Simulation summary

Q: What does PW91 give for a sheet of SnBr2?
A: The lowest optical phonon at the zone centre (negative if imaginary) is 47.68 cm⁻¹.

Task: estimate the MACE-MPA-0 (machine-learned potential) result for RuCu (R-3m).
Answer: lowest optical phonon at the zone centre (negative if imaginary) 120.3 cm⁻¹

Q: What does WC give for InScN2 (R3m)?
A: The lowest optical phonon at the zone centre (negative if imaginary) is 103.7 cm⁻¹.

Task: estimate the DFT (PBE) result for Cs2PbSnI6 (P4/mmm).
Answer: lowest optical phonon at the zone centre (negative if imaginary) -58.31 cm⁻¹

Q: What does DFT (PBE) give for C11b NbSi2 (+1% biaxial strain parallel to (001), zero out-of-plane strain)?
A: The lowest optical phonon at the zone centre (negative if imaginary) is 254.0 cm⁻¹.

Q: What does DFT-LDA give for B2 ScAl (Pm-3m) (biaxially strained by -2.4% in the (001) plane) (remark: doubtful: differences from other cells or methods may come from unequal k-meshes, smearings or other settings)?
A: The lowest optical phonon at the zone centre (negative if imaginary) is 298.0 cm⁻¹.

Q: What does DFT (r2SCAN) give for TlBiSe2 (R-3m) (keeping the TlBiS2 lattice)?
A: The lowest optical phonon at the zone centre (negative if imaginary) is 52.80 cm⁻¹.

Q: What does DFT (PBEsol) give for BaCaNb2O6 (Fm-3m)?
A: The lowest optical phonon at the zone centre (negative if imaginary) is -98.96 cm⁻¹.

Q: What does PET-MAD-S 1.6 (machine-learned potential) give for In5P2As3 (Imm2) (biaxially strained by +2% in the (010) plane)?
A: The lowest optical phonon at the zone centre (negative if imaginary) is 46.22 cm⁻¹.

Task: estimate the SevenNet-l3i5 (machine-learned potential) result for NaCu3O2 (R-3m).
Answer: lowest optical phonon at the zone centre (negative if imaginary) -36.75 cm⁻¹

Q: What does DFT (PBEsol) give for NaO (P42/mmc) (remark: doubtful: the k-mesh, or the interpolation on it, may be too coarse)?
A: The lowest optical phonon at the zone centre (negative if imaginary) is 123.7 cm⁻¹.

Task: estimate the DFT (PBE) result for ScAlN2 (P3m1) (P = 8 GPa).
Answer: lowest optical phonon at the zone centre (negative if imaginary) 206.5 cm⁻¹ and mean electronic relative permittivity 5.854

Task: estimate the vdW-DF result for RuNi2Ga (Fm-3m).
Answer: lowest optical phonon at the zone centre (negative if imaginary) 109.6 cm⁻¹

Q: What does MACE-MPA-0 (machine-learned potential) give for nickeline (NiAs) (P63/mmc)?
A: The lowest optical phonon at the zone centre (negative if imaginary) is 96.69 cm⁻¹.

Task: estimate the SevenNet-l3i5 (machine-learned potential) result for MgZnSe2 (P3m1).
Answer: lowest optical phonon at the zone centre (negative if imaginary) 38.82 cm⁻¹

Q: What does DFT (r2SCAN) give for WMo3 (Cmmm)?
A: The lowest optical phonon at the zone centre (negative if imaginary) is 105.0 cm⁻¹.